DFT results

When interstitial O atom in a TiN(001)/amorphous Ta2O5/TiN(001) structure with 5.2 O/nm² added (2.3 Å into the electrode, measured from interface 1, 8.6×10¹³/cm²) is calculated with PBEsol (remark: one site in one model; the defect moves or rebonds away from this site; includes a wider rearrangement of the stack; not checked against measurements), the formation energy at the electrode's Fermi level (against O2 molecules) is -0.01 eV. We ran r2SCAN with HSE06 band edges on Pd on Hf's site in monoclinic HfO2 [P21/c] (remark: less sure for a partly filled d or f shell; a charge may not be stable; the host's gap may be too narrow) and found that its transition level above valence band (0/-1) is 2.41 eV, its transition level below conduction band (0/-1) is 3.27 eV, its transition level above valence band (-1/-2) is 2.57 eV and its transition level below conduction band (-1/-2) is 3.12 eV. We ran r2SCAN+rVV10 on zinc blende Ga0.75Sc0.25N with compensating vacancies on 2.08% of the cation sites and compensating vacancies on 2.08% of the N sites (stress-free, one quasi-random Ga35Sc12N47 cell) and found that its mean Bader charge of Ga is 1.62 e, its mean Bader charge of Sc is 1.88 e and its mean Bader charge of N is -1.68 e. We ran r2SCAN on 4H-SiC (P63mc) with Ga on 6.25% of the Si sites (3.0×10²¹ cm⁻³) (periodic array of neutral dopants, site beside 4 C (hexagonal), at the undoped r2SCAN lattice, site symmetry 3m, no spin-orbit coupling) (remark: not checked against measurements; another form is close in energy, and other methods may prefer it; its carriers are neither clearly free nor bound) and found that its shift on doping of the fourth-lowest level into which the conduction band edge splits is 0.507 eV and its spectral weight of the fourth-lowest level into which the conduction band edge splits is 8 %. We ran B2GP-PLYP-D3(BJ)//ωB97X-D3(BJ) on the gas-phase dissociative electron attachment e⁻ + ZrCp(NH2)2 → ZrCp(NH2) + NH2⁻ (remark: not checked against measurements) and found that its thermochemical threshold energy at 0 K is 3.72 eV. We ran LAK ΔSCF on r2SCAN geometries on an O atom (neighbours Ga at 2.00 Å (which has 5 O), In at 2.11 Å (4 O), Zn at 2.14 Å (4 O), In at 2.26 Å (5 O); 2.76 Å from the defect) at an O vacancy (charge +2; the missing O was bonded to 2 In, 1 Ga and 1 Zn; nearest metals Ga at 2.0 Å, Zn at 2.0 Å, In at 2.2 Å, In at 2.7 Å and In at 2.8 Å) in amorphous InGaZnO4 of low density (5.53 g/cm³) (remark: not checked against measurements; a learned potential made the glass; without the cell's charged background, about 0.2 eV higher per unit of positive charge) and found that its core-level O 1s binding-energy shift (relative to its element's mean in the defect-free film) is 0.40 eV. We ran one-shot HSE06 on r2SCAN+rVV10 orbitals and geometries on a freestanding (111)-oriented Hf0.5Zr0.5O2 thin film 3 cation layers thick, cut from the ferroelectric orthorhombic Pca2_1 phase (adsorbate-free, polar along c, Hf and Zr ordered in alternate layers) (remark: this method missed its lab check; the k-mesh can miss a band edge) and found that its ionisation energy (from the bulk band edge, polarization's positive face) is 7.68 eV and its ionisation energy (from the bulk band edge, polarization's negative face) is 8.56 eV. When the NiSi (213) twin boundary (MnP type) is calculated with r2SCAN, the shortest Ni-Ni distance is 2.53 Å, the shortest Ni-Si distance is 2.24 Å and the shortest Si-Si distance is 2.49 Å. When B(NH2)⁺ formation via neutral loss of NH2 from B(NH2)2⁺ in the gas phase is calculated with ωB97M-V//ωB97X-D3(BJ) (remark: not checked against measurements), the dissociation energy at 0 K is 7.20 eV. When wurtzite GaN co-doped with Mg (12.5% of cation sites) and Ti (12.5% of cation sites) (fully relaxed, single Ga36Mg6Ti6N48 SQS, single domain) is calculated with r2SCAN+rVV10, the clamped-ion piezoelectric constant e33 is -0.87 C/m², the internal-strain part of the piezoelectric constant e33 is 1.98 C/m² and the clamped-ion elastic constant C33 is 413 GPa. When tricarbonyl(2,3-dimethylbutadiene)ruthenium adsorbed on a full inhibitor layer of (dimethylamino)trimethylsilane (bound by SiMe3(NMe2) + H* → SiC3H9* + C2H7N; 0.7 per nm²) on methyl-functionalized amorphous SiO2 (model of SiOCH) with 2.8 Si-CH3/nm² and 1.4 OH/nm² (supercell area 1.45 nm², p_gas = 10 Pa) is calculated with transition-state theory on rev-vdW-DF2//r2SCAN+rVV10 (remark: not checked against measurements; one patch of a glass that a learned potential made; the slab may have a lower form; with estimated vibrations), the log10 of the equilibrium fractional coverage by the intact molecule, ignoring reactions (250 °C) is -10.9. We ran r2SCAN+rVV10 on the reaction [C6H5N]H* + Hf(NMe2)4 → [C6H5N]Hf(NMe2)3* + HNMe2 (Hf(NMe2)4 = tetrakis(dimethylamido)hafnium) at a full inhibitor layer of aniline (bound by aniline → C6H6N* + H*; 4.5 per nm²), less one molecule per cell, on bare TiSi2 (C54) (001) (A = 1.57 nm² per cell) (remark: not checked against measurements; the slab has a lower form) and found that its activation barrier (from the adsorbed state) is 1.55 eV. When RuO4 adsorbed on clean Ru(0001) surface (A = 1.01 nm² per cell) is calculated with transition-state theory on rev-vdW-DF2//r2SCAN+rVV10 (remark: this method missed its lab check on desorption; a lower, reacted state exists), the Arrhenius activation energy of molecular desorption (250 °C) is 4.02 eV, the log10 of the rate constant of molecular desorption in s⁻¹ (150 °C) is -31.1, the log10 of the rate constant of molecular desorption in s⁻¹ (250 °C) is -21.9, the log10 of the rate constant of molecular desorption in s⁻¹ (350 °C) is -15.7 and the log10 of the rate constant of molecular desorption in s⁻¹ (450 °C) is -11.3. When an isolated pair of neutral Ti and Cu atoms (lowest electronic state found, spin-unrestricted) is calculated with scalar-relativistic r2SCAN, the expectation value of S² (1.8 Å apart) is 3.77 and the expectation value of S² (2 Å apart) is 3.77. We ran r2SCAN+rVV10 on layered hexagonal AlN alloyed with Y (8.33% of the cation sublattice), flat layers imposed (cell and ions relaxed to zero stress, single Al44Y4N48 SQS cell) and found that its mean Bader charge of Al is 2.52 e, its mean Bader charge of Y is 1.96 e and its mean Bader charge of N is -2.47 e. When Al2 Mg1 [No. 141] (J ⟂ [100] within the (001) surface plane, single crystal, Fuchs-Sondheimer-type diffuse surfaces with p = 0) is calculated with r2SCAN + a Boltzmann size-effect model (remark: not checked against measurements; its bulk resistivity comes from a calculation that missed its lab check), the thin-film resistivity at 295 K (5 nm thick) is 10.7 μΩ cm, the thin-film resistivity at 295 K (10 nm thick) is 8.36 μΩ cm and the thin-film resistivity at 295 K (20 nm thick) is 6.94 μΩ cm.